Crystal; Functional; Result
the gas-phase oxidative addition CuCp + NH3 → CuH(NH2)Cp; ωB97X-D3(BJ); "Hirshfeld charge on the Cu in the first reactant 0.42 e; N-H distance (reacting bond in the second reactant) 1.01 Å; N-H Mayer bond order (reacting bond in the second reactant) 1.00; Hirshfeld charge on the N in the second reactant -0.33 e"
gas-phase oxidative-addition pathway from CuCl + NH3 to CuH(NH2)Cl; ωB97X-D3(BJ); "Hirshfeld charge on the Cu in the first reactant 0.42 e; N-H distance (reacting bond in the second reactant) 1.01 Å; N-H Mayer bond order (reacting bond in the second reactant) 1.00; Hirshfeld charge on the N in the second reactant -0.33 e"
gas-phase oxidative-addition pathway from CuI + HCl to CuHClI; ωB97X-D3(BJ); "Hirshfeld charge on the Cu in the first reactant 0.36 e; Cl-H distance (reacting bond in the second reactant) 1.28 Å; Cl-H Mayer bond order (reacting bond in the second reactant) 0.99; Hirshfeld charge on the Cl in the second reactant -0.13 e"